Simulation summary

compound & space group & case & functional & remark & substitution energy E$_{sub}$ [eV] \\
\hline
Ag$_{3}$PS$_{4}$ & #31 & carbon substituting for phosphorus (CP), on 1 of 4 sublattice sites & HSE06 & doubtful: it includes the strain energy of another functional's geometry & 3.9 \\
6R-TaSe2 & R3m & Zr substituting for Ta (site 1 of 2), 1 in 8 & MACE-MPA-0 (machine-learned potential) & doubtful: it includes the strain energy of another functional's geometry & -1.4 \\
monoclinic NbInO$_{4}$ & - & erbium substituting for niobium (ErNb), on 1 of 4 sublattice sites & PBEsol & - & 3.2 \\
trirutile-type Bi$_{2}$MgO$_{6}$ & - & gold substituting for magnesium (AuMg), on 1 of 4 sublattice sites & PBEsol & doubtful & 6.3 \\
UMgBa$_{2}$O$_{6}$ & #225 & hydrogen substituting for oxygen (HO), on 1 of 18 sublattice sites & r2SCAN & doubtful: it includes the strain energy of another functional's geometry & 4.1 \\
HfSe3 & P21/m & Au substituting for Hf, 1 in 8 & HSE06 & doubtful: it includes the strain energy of another functional's geometry & 6.3 \\
RhCu$_{2}$Se$_{4}$ & #10 & bromine substituting for selenium (BrSe) (next to 2 Cu and 2 Rh), on 1 of 16 sublattice sites & PBEsol & - & 0.1 \\
Al$_{4}$P$_{3}$As & #115 & gallium substituting for aluminum (GaAl) (next to 4 P), on 1 of 16 sublattice sites & HSE06 & - & 0.5 \\
Rb$_{2}$Sb$_{2}$SSe$_{3}$ & #1 & chlorine substituting for selenium (ClSe) (site 2 of 3), on 1 of 12 sublattice sites & r2SCAN & - & -0.7 \\
HfScTe$_{4}$ & #10 & titanium substituting for hafnium (TiHf), on 1 of 4 sublattice sites & GAM & doubtful: it includes the strain energy of another functional's geometry & 0.4 \\
In$_{2}$CdO$_{4}$ & #141 & molybdenum substituting for cadmium (MoCd), on 1 of 4 sublattice sites & HSE06 & doubtful: it includes the strain energy of another functional's geometry & 2.4 \\
HgCu$_{2}$SiSe$_{4}$ & #31 & gallium substituting for silicon (GaSi), on 1 of 4 sublattice sites & GAM & - & -0.2 \\